Simulation summary

| compound | symmetry | system | method | remark | result |
|---|---|---|---|---|---|
| Sc₄FeRu₃ | Im3̄m | - | PBEsol+SOC | - | total magnetic moment per atom 0.21 μB per atom |
| B4NP2As | Pmm2 | - | DFT (PBEsol) | - | mean atomic volume 10.5 A^3/atom |
| ZrTi₂NbN₄ | R3m | - | DFT (LDA) | - | N(E) within ~0.2 eV of E_F 0.400 states/eV per atom |
| VWB₄ | Immm | - | PET-OMat-S (machine-learned potential) | - | bulk modulus B_0 272 GPa |
| ZrSiP₂ | Pm | - | PET-OMAD-S (machine-learned potential) | - | bulk modulus B_0 116 GPa |
| BaSrH₃I | C2/m | - | DFT (LDA) | doubtful | m_e* 0.42 m0 |
| B₄N₂PAs | Pmm2 | - | DFT (r2SCAN) | - | minimum optical phonon frequency ω_min at the Γ point (imaginary modes negative) 212.1 cm^-1; average lattice thermal conductivity at 300 K 39.89 W/mK; orientation-averaged phonon thermal conductivity at 300 K for isotopically pure material 40.45 W/mK |
| Mg₂Zn₃S₂SeTe₂ | Cm | - | DD-RSH-CAM+SOC | - | calculated band-gap energy 2.68 eV |
| CaGeO₂S | P4mm | - | DFT (r2SCAN) | - | density 3.965 g/cc; avg. NN distance r_NN 2.058 Å; unit-cell edge length a 3.632 Å; unit cell dimension c 5.611 Å; ⟨d⟩ from the Ge site to its 4 NNs 1.919 Å |
| Mg₅Y₃ | I4/mmm | - | hybrid DFT (HSE06) | - | calculated band-gap energy 0.00 eV |
| HfV₅C₃N₃ | P3m1 | - | PBEsol+DMFT | - | largest screened d-shell local moment in the paramagnetic phase 0.175 Bohr magnetons; highest instantaneous on-site magnetic moment of the d electrons 1.737 Bohr magnetons; quasiparticle mass enhancement factor m*/m_b 1.246 |
| InBi | P4/nmm | +2.25% shear strain between [100] and [001] | HLE17 | doubtful | N(E) within ~0.2 eV of E_F 0.269 states/eV per atom |
| ZrTaV₂Ge₂ | P4mm | - | DFT (PBEsol) | - | elastic constant C33 351.8 GPa; elastic constant C44 84.93 GPa; intraband plasma frequency ω_p (isotropic average) 3.626 eV; basal-plane Drude plasma energy ħω_p 3.953 eV; intraband plasma energy for polarisation parallel to the c axis 2.861 eV; direction-averaged ρλ 16.05 10⁻¹⁶ Ω m² |
| CsRbLi₂Mg₂O₄ | Cm | - | PBEsol+D3 | doubtful: it includes the strain energy of another functional's geometry | mixing energy relative to CsLiMgO₂ and RbLiMgO₂ in the C2/m structure 3.854 meV/atom |
| GaBP2 | P-4m2 | - | PET-OMat-S (machine-learned potential) | without LO-TO splitting | highest-frequency Γ mode without LO–TO splitting 662 cm^-1 |
| LaAu₂Zn₂B | P4/mmm | - | MACE-MPA-0 (machine-learned potential) | without LO-TO splitting | highest-frequency Γ mode without LO–TO splitting 380 cm^-1 |